Simulation summary

Crystal	Space group	Case	Theory	Result
AlNi2Sc	P4/mmm, tetragonal	-	GGA-PBEsol	volume 13.5 Å³/atom
GaZn2Zr	P4/mmm, tetragonal	-	optB86b-vdW	electronic density of states near the Fermi level (within about 0.2 eV) 0.319 states/eV per atom; average Fermi velocity 6.265 10⁵ m/s
Bi2SSe2	Pnnm, orthorhombic	-	GGA-PBEsol	volume 29.6 Å³/atom
CuHg2AlTe4	I-4	-	r²SCAN	formation energy from the elements -0.32 eV atom⁻¹
Al2CuMo	P4/mmm, tetragonal	-	PBEsol+SOC	magnetic moment per atom 0.07 μB per atom
GaAlPSb	Pmm2	+3% biaxial strain in the (010) plane, other dimensions held	GGA-PBEsol	calculated Eg 0.00 eV
GaCuBr4	I-4, tetragonal	-	SCAN0	calculated Eg (direct) 4.306 eV
B4PAsSb2	R3m	-	PET-OMAD-S+D3(BJ) (machine-learned potential)	Hill shear modulus 86.50 GPa; VRH Young's modulus 211.3 GPa; elastic constant C11 246.1 GPa; elastic constant C12 67.78 GPa; elastic constant C13 60.32 GPa; elastic constant C33 270.3 GPa